DFT results

NH3 on a C54 TiSi2(131) surface terminated by both Si and Ti atoms (indexed with a < b < c) | RPBE//rev-vdW-DF2 (remark: the same calculation in rev-vdW-DF2 missed its lab check on binding energies) | adsorption free energy in the harmonic approximation at 200 °C and 10 Pa: 0.06 eV | adsorption free energy in the harmonic approximation at 300 °C and 10 Pa: 0.27 eV | adsorption free energy in the harmonic approximation at 400 °C and 10 Pa: 0.48 eV
SiF3I* on the Ni-terminated δ-Ni2Si(100) surface (axes b < a < c) | rev-vdW-DF2 (remark: this method missed its lab check on binding energies) | adsorption free energy in the harmonic approximation at 200 °C and 10 Pa: 0.45 eV | adsorption free energy in the harmonic approximation at 300 °C and 10 Pa: 0.70 eV | adsorption free energy in the harmonic approximation at 400 °C and 10 Pa: 0.94 eV
BHCl2 adsorbed on Rh(111) | rev-vdW-DF2 (remark: this method missed its lab check on binding energies) | adsorption free energy in the harmonic approximation at 200 °C and 10 Pa: -0.54 eV | adsorption free energy in the harmonic approximation at 300 °C and 10 Pa: -0.29 eV | adsorption free energy in the harmonic approximation at 400 °C and 10 Pa: -0.04 eV
SiCl2I2 on Ni/Si-terminated NiSi(111) | r2SCAN+rVV10//rev-vdW-DF2 (remark: the same calculation in rev-vdW-DF2 missed its lab check on binding energies) | adsorption free energy in the harmonic approximation at 200 °C and 10 Pa: 0.61 eV | adsorption free energy in the harmonic approximation at 300 °C and 10 Pa: 0.88 eV | adsorption free energy in the harmonic approximation at 400 °C and 10 Pa: 1.14 eV
Al(N(CH3)2)Cl2 adsorbed on Al-terminated θ-CuAl2(001) | RPBE//rev-vdW-DF2 (remark: the same calculation in rev-vdW-DF2 missed its lab check on binding energies) | adsorption free energy in the harmonic approximation at 200 °C and 10 Pa: 0.25 eV | adsorption free energy in the harmonic approximation at 300 °C and 10 Pa: 0.53 eV | adsorption free energy in the harmonic approximation at 400 °C and 10 Pa: 0.81 eV
CH2CHCCH on Co/Si-terminated CoSi2(110) | rev-vdW-DF2 (remark: this method missed its lab check on binding energies) | adsorption free energy in the harmonic approximation at 200 °C and 10 Pa: -1.30 eV | adsorption free energy in the harmonic approximation at 300 °C and 10 Pa: -0.99 eV | adsorption free energy in the harmonic approximation at 400 °C and 10 Pa: -0.69 eV
PH3 on the Ru/Si-terminated CsCl-type RuSi(110) surface | optB88-vdW//rev-vdW-DF2 (remark: the same calculation in rev-vdW-DF2 missed its lab check on binding energies; some starts fell apart, so it may be short-lived) | adsorption free energy in the harmonic approximation at 200 °C and 10 Pa: -0.23 eV | adsorption free energy in the harmonic approximation at 300 °C and 10 Pa: -0.01 eV | adsorption free energy in the harmonic approximation at 400 °C and 10 Pa: 0.22 eV
CH3F on W(110) | rev-vdW-DF2 (remark: this method missed its lab check on binding energies) | adsorption free energy in the harmonic approximation at 200 °C and 10 Pa: 0.72 eV | adsorption free energy in the harmonic approximation at 300 °C and 10 Pa: 0.93 eV | adsorption free energy in the harmonic approximation at 400 °C and 10 Pa: 1.13 eV